Simulation summary

harmonic transition-state theory on r2SCAN+rVV10//rev-vdW-DF2 run on dissociation of adsorbed SiO into adsorbed O and Si on Al-terminated RuAl(100) (remark: the same calculation in rev-vdW-DF2 missed its lab check on barriers) finished: 200 °C forward rate constant, log10(k/s⁻¹) = 1.3, 300 °C forward rate constant, log10(k/s⁻¹) = 3.3, 400 °C forward rate constant, log10(k/s⁻¹) = 4.8, log10 kb (s⁻¹ per site, unit coverages) at 300 °C = 4.5, reactive sticking coefficient at 300 °C (log10) = 0.0
r2SCAN run on amorphous multicomponent oxide with In, Ga and Zn cations in a mole ratio of 4:2:3, O atom (bonded to 1 In, 1 Ga and 2 Zn; 2.91 Å from the defect) at an O vacancy (charge 0; the missing O was bonded to 1 In, 1 Ga and 1 Zn; nearest metals Ga at 1.6 Å, Zn at 1.7 Å, In at 2.3 Å, In at 3.0 Å and Zn at 3.1 Å) (remark: such values missed their lab check; a learned potential made the glass) finished: C_Q (e²qQ/h) of ¹⁷O = 1.29 MHz, EFG tensor asymmetry = 0.80
HSE06 ΔSCF run on HfO2/SiO2 on Si(001) (model 2), O atom (bonded to 5 Hf at 2.11 to 2.82 Å; 3.6 Å into the amorphous HfO2 from the SiO2/HfO2 interface nearest the channel's lower face) in a stack (remark: atoms' shifts narrowly missed their lab check; one small model of the interface; includes this model's interface dipole) finished: O 1s photoelectron peak shift in binding energy, zeroed at the mean line within the amorphous SiO2 film on the channel's upper side = -2.35 eV
RPBE + defect scattering theory run on palladium monosilicide [Pnma, orthorhombic], native Pd interstitial (remark: not checked against measurements) finished: Δρ0,avg/c in the dilute limit = 8.19 μΩ cm per at.%
r2SCAN+rVV10//rev-vdW-DF2 run on the reaction Ta(CH3NCH2)(N(CH3)2)* → Ta(N(CH3)2)* + CH3NCH2* on Si-terminated TaSi2(10-12) (remark: the same calculation in rev-vdW-DF2 missed its lab check; the saddle has no imaginary mode on a rigid slab; the barrier may be too low, as DFT didn't follow the whole path) finished: intrinsic activation energy of the surface step, from the adsorbed reactant = 1.35 eV
B3LYP-D4/C-PCM with no outer waters run on [Cr(C2H6O7P2)(H2O)4]+ in aqueous media, octahedral, quartet, ligand bound by 2 phosphoryl O, protonated at alcohol O and phosphoryl O ×2; ligand, in any protonation state: 1-hydroxyethane-1,1-diphosphonate finished: largest harmonic vibrational wave number ν̃ = 3797 1/cm
PW6B95-D3(BJ)//ωB97X-D3(BJ) run on precursor complex in the gas-phase ligand metathesis of Al(CH3)2Cl with SiH3N(CH3)2 yielding Al(N(CH3)2)(CH3)Cl and SiH3CH3, multiplicity: singlet (remark: not checked against measurements) finished: enthalpy change from the free reactants at 298 K = -108.9 kJ/mol
harmonic transition-state theory on rev-vdW-DF2 run on the reaction MoCl5* + Si* → MoCl4* + SiCl* on Si-terminated Mo5Si3(110) (remark: this method missed its lab check on barriers; further bonds break past the saddle) finished: log10 of the forward rate coefficient in s⁻¹ per surface site at 200 °C, for unit coverages of the reactants = 1.6, log10 of the forward rate coefficient in s⁻¹ per surface site at 300 °C, for unit coverages of the reactants = 3.6, log10 of the forward rate coefficient in s⁻¹ per surface site at 400 °C, for unit coverages of the reactants = 5.0
r2SCAN+rVV10 on rescaled rev-vdW-DF2 geometries run on Si-terminated hexagonal MoSi2(10-11) with one Mo atom 4.6 Å below the surface replaced by F, F moves off-site on relaxation (remark: the same calculation in rev-vdW-DF2 missed its lab check on pure metals) finished: substitution energy ΔE_sub (F source: HF gas minus 0.5 H2, Mo sink: solid Mo) = 3.83 eV
binary-encounter-Bethe (BEB) theory on Hartree-Fock orbitals with an ωB97M-V threshold run on gaseous InMe(OMe)2, name: dimethoxo(methyl)indium (remark: not checked against measurements) finished: Maxwell-averaged electron ionisation rate coefficient ⟨σv⟩ at Te = 2 eV = 2.8e-16 m³/s, Maxwell-averaged electron ionisation rate coefficient ⟨σv⟩ at Te = 3 eV = 2.4e-15 m³/s, Maxwell-averaged electron ionisation rate coefficient ⟨σv⟩ at Te = 5 eV = 1.7e-14 m³/s, Maxwell-averaged electron ionisation rate coefficient ⟨σv⟩ at Te = 10 eV = 9.4e-14 m³/s
rev-vdW-DF2//r2SCAN+rVV10 run on α-quartz SiO2(10-10) with 7.6 vicinal silanols per nm², etch step (*O)3SiF + HF(g) + H2O(g) → (*O)2SiF2 + *OH + H2O(g) (HF breaking the Si-O back bond, with H2O as the proton's relay), 1.31 nm² cell (remark: not checked against measurements; the reference surface relaxed to a lower form) finished: joint adsorption energy of both molecules prior to reaction, with negative values for bound states = -1.36 eV, overall reaction energy, separated reactants to separated products = 0.20 eV, energy of the separated products relative to the separated reactants, at the most favourable site found = -0.31 eV, reaction energy with products still adsorbed, relative to the separated reactants = -0.26 eV
r2SCAN+rVV10//rev-vdW-DF2 run on reaction chain-C6* → 2 CCC* on Si-terminated PtSi(011) (axes b < a < c), chain-C6: a chain of bare carbon atoms (remark: not checked against measurements; the surface itself rearranges) finished: reaction energy relative to isolated adsorbed species, without coadsorbate interactions = 1.16 eV
HSE06 ΔSCF on r2SCAN+rVV10 geometries run on bare amorphous InGaZnO4, Si atom (in a molecule with no bond to the surface; bonded to 3 H and Si; one of 2 alike) of intact adsorbed Si2H6, coverage 0.86 per nm² (remark: its lab check passed, but had no case like this; one small patch, and a learned potential made the glass; at best metastable, as a reacted form is lower) finished: Si 2p3/2 XPS peak position on a binding-energy scale zeroed at the adsorbate-free surface's vacuum level and calibrated with one measured line = 106.02 eV
optB88-vdW//rev-vdW-DF2 run on reaction Mo((CH3)3CN)2(CH3)Cl* + H* → Mo((CH3)3CN)2Cl* + CH4* on Mo(110) (remark: this method puts whole depositions too far uphill; a ligand is bound by another atom than usual) finished: reaction energy relative to isolated adsorbed species, without coadsorbate interactions = 0.35 eV
RPBE on rescaled rev-vdW-DF2 geometries run on Sc substituting for one Si atom in the top layer of the Ni/Si-terminated NiSi(111) surface, indexed with b < a < c (remark: the same calculation in rev-vdW-DF2 missed its lab check on pure metals) finished: energy to replace one silicon atom with scandium using the elemental solids as reservoirs = -0.88 eV, E_segr from a like site at 4.9 Å depth to this site (negative if exothermic) = -0.98 eV
scalar-relativistic Hartree-Fock run on Br + Mo system (two neutral atoms in free space), lowest state found, classical two-body scattering using the repulsive portion of V(R), COM collision energy (remark: not checked against measurements) finished: transport cross-section σtr at E = 100 eV = 4.88 Å², transport cross-section σtr at E = 300 eV = 3.01 Å², transport cross-section σtr at E = 1000 eV = 1.58 Å², transport cross-section σtr at E = 3000 eV = 0.830 Å²
PBEsol (partly with r2SCAN force constants) + T-matrix and Boltzmann transport run on monoclinic zirconium dioxide [P2_1/c, monoclinic], Mg replacing Zr, q = -2, without scattering by free carriers, defect density 1e20 cm^-3, a < b < c setting (remark: the same calculation in r2SCAN missed its lab check on dopants that give free carriers; the defect's scattering is probably a little low; the host's anharmonic force constants fit less well than usual) finished: lattice contribution to the thermal conductivity parallel to a at room temperature = 8.94 W/mK, κL along b at room temperature = 10.6 W/mK, lattice thermal conductivity κL along c* at room temperature = 8.09 W/mK
LAK on r2SCAN geometries run on amorphous multicomponent oxide with In, Ga and Zn cations in a mole ratio of 10:1:1, In atom (bonded to 6 O; 3.91 Å from the defect) at interstitial H (charge +1; as a hydroxyl; nearest metals In at 2.5 Å, In at 2.7 Å, Ga at 2.7 Å, In at 2.8 Å and In at 2.9 Å) (remark: such values missed their lab check, which had only other elements; a learned potential made the glass; includes a lasting rearrangement of the glass) finished: ¹¹⁵In NMR quadrupolar coupling parameter C_Q = 141 MHz
rev-vdW-DF2 with HSE06 band edges run on hexagonal lanthana, B replacing O, Wyckoff 1a site with 6 La + 6 O neighbours, mean distance 2.94 Å, chemical potentials set to the elemental phases (remark: an unsure finite-size correction; not checked against measurements) finished: formation energy for EF in the middle of the band gap = 5.21 eV, favoured charge state with the Fermi energy at the middle of the band gap = 5 e
PBEsol on rescaled r2SCAN geometries run on Rh [Fm-3m], free-standing 1.21 nm diameter [100] nanowire, 32 atoms per repeat (remark: functionals differ widely on its moments) finished: max. site magnetic moment = 0.00 μ_B
ωB97X-D3(BJ) run on gaseous In(MeCp)Me⁻, singlet, rearranged, anion of: methyl(methylcyclopentadienyl)indium finished: Hirshfeld charge q(In) = 0.10 e
r2SCAN+rVV10 run on otherwise passivated Si(001)-(2×1):H surface, reaction Si2Cl6(g) → Si2Cl5* + Cl* (dissociative adsorption) at the two atoms of one dimer (bare Si and bare Si), computational cell spanning 2.36 nm^2 (remark: not checked against measurements) finished: ΔE_ads of the pre-reaction complex (negative when bound) = -0.49 eV, ΔE_rxn (separated reactants → product) = -2.75 eV
r2SCAN+rVV10 run on Ag 3-mer on clean Ge(100) reconstructed p(2×2) with buckled dimers, unreacted on the surface (remark: this method missed its lab check; may include a change of the surface itself; an atom lies within the surface) finished: energy of the heaped or upright form less the flat-lying form = 0.76 eV
HSE06 run on cubic scandia, Sn replacing Sc, substitutional site 8a, coordination number 6 with O ligands, mean bond length at the site 2.12 Å finished: shortest Sn–O bond length, q = +1 = 2.07 Å, off-centre displacement of the Sn atom at charge +1 = 0.00 Å, shortest Sn–O bond length, q = -1 = 2.31 Å, off-centre displacement of the Sn atom at charge -1 = 0.25 Å
DD-PBE0 run on oxygen vacancy in amorphous In2O3, sample #3, 180 atoms (remark: a learned potential made the glass; not checked against measurements) finished: +2/0 transition level depth below the conduction band edge, from the global-minimum site of each charge state = -0.30 eV
rev-vdW-DF2 run on CH3C(CH3)O on the γ-TiAl(110) surface terminated by Al finished: adsorption zero-point energy difference, adsorbed minus free state = 0.02 eV, net QTAIM charge on the adsorbate = -1.62 e, adsorbate-induced work function change, one adsorbate per 1.37 nm² = -0.34 eV, highest unscaled harmonic adsorbate frequency ω_max = 2992 1/cm
PBE0-D3(BJ)//ωB97X-D3(BJ) run on gas-phase dissociative ionization e⁻ + SiMeBr2 → SiBr2 + CH3⁺ + 2 e⁻ (remark: not checked against measurements) finished: thermochemical onset at 0 K = 12.17 eV
PBE0-D3(BJ)/SMD//B3LYP-D4 run on aqueous cleavage of the Si-N bond of Si(NH2)2-NH in the ring Si(NH2)2NH(SiH2NH) (a cluster model of silicon nitride) by F⁻, 3 extra explicit H2O, [etchant] = 1 M, associative pathway (remark: this method missed its lab check; ωB97M-V's Si-N barriers are far below those from measured etch rates) finished: Gibbs free energy barrier at 25 °C (largest rise from the reactants or any preceding minimum) = 57.3 kJ/mol, common logarithm of the transition-state theory (TST) rate per bond per second in 1 molar etchant at 25 °C = 2.8
HSE06 on r2SCAN+rVV10 geometries run on monoclinic (P21/c) HfO2 with Lu on 6.25% of the cation sites and Ta on 6.25% of the cation sites, stress-free, one quasi-random Hf28Lu2Ta2O64 cell (remark: not checked against measurements) finished: computed energy band gap (counting any defect levels) = 5.24 eV
rev-vdW-DF2 with spin-orbit coupling run on AbA BcB-stacked WS2 bilayer at 0° twist, in-plane lattice strained -2% along both axes, site letters run upward, cations lowercase and anions uppercase (remark: not checked against measurements) finished: computed energy band gap = 1.32 eV
PBE0-D3(BJ)//ωB97X-D3(BJ) run on the gas-phase dissociation GeH3Ph → GeH3 + Ph (remark: not checked against measurements) finished: bond dissociation energy at 0 K = 3.62 eV
r2SCAN run on Si at the (221)[1-10] Σ9 STGB of fcc Cu, substitutional (Cu replaced), solute loading 2.61 atoms per nm² finished: nearest-neighbour Si–Cu spacing (minimum) = 2.33 Å, net atomic charge of the Si solute from Bader analysis = 0.13 e, additional expansion perpendicular to the boundary plane vs. the clean boundary = -0.03 Å